First-principles data

PBEsol predicts that monoclinic Cd₆SSe₂Te₃ (space group No. 6) has a ΔHf of -0.5 eV atom⁻¹.